Computed values

compound & case & functional & remark & result \\
\hline
4H-SiC & vanadium dopant on a silicon site adjacent to a silicon-site vacancy, first defect on the hexagonal (h) and second on the cubic (k) Si site, net magnetic moment 2 μB when the charge is -1 and 1 μB when it is -2 & HISS & the spin is unsure & mass-weighted displacement ΔQ between the charge states (-1/-2) 1.30 amu^½ Å; largest displacement of an atom between the charge states (-1/-2) 0.12 Å \\
alpha-quartz SiO2 & Sn_Si-V_Si complex, total spin moment of 0 μB in the -2 charge state and 1 μB in the -3 charge state & DFT-r2SCAN & the same atoms are lower as another defect; it has rearranged away from the named sites; one charge is never the lowest (negative U); an unsure charge correction & mass-weighted displacement ΔQ between the charge states (-2/-3) 10.39 amu^½ Å; largest displacement of an atom between the charge states (-2/-3) 1.16 Å \\